Task: estimate the r²SCAN result for NbCuGa (P2_1/m, No. 11).
Answer: absorption of a small sphere in water (400 to 700 nm) 11 μm²/μm³ and absorption of a small sphere in water (700 to 1350 nm) 5.1 μm²/μm³

Q: What does r²SCAN give for Cu5AlSi (Cmcm, No. 63)?
A: The absorption of a small sphere in water (400 to 700 nm) is 15 μm²/μm³ and the absorption of a small sphere in water (700 to 1350 nm) is 3.9 μm²/μm³.